Simulation summary

crystal & space group & method & formation enthalpy [eV per atom] \\
\hline
Pb3Se5Sn2 & Immm, no. 71 & r²SCAN & -0.6 \\
ordered CoGe1.5Si0.5 & Aem2, no. 39 & r²SCAN & -0.1 \\
C4Sc2Zr3 & C2/m, no. 12 & GGA-PBEsol & -0.8 \\
CaCuSb & P63/mmc, no. 194 & r2SCAN+SOC & -0.8 \\
NbSiY & P4/nmm, no. 129 & r²SCAN & -0.7 \\
Ag2S2ScSe4Sr2Y & C2/m, no. 12 & r²SCAN & -1.7 \\
CdGdPd & P-62m, no. 189 & PET-OMat-S (machine-learned potential) & -0.7 \\
Ru6SbTi5 & Immm, no. 71 & r²SCAN & -0.7 \\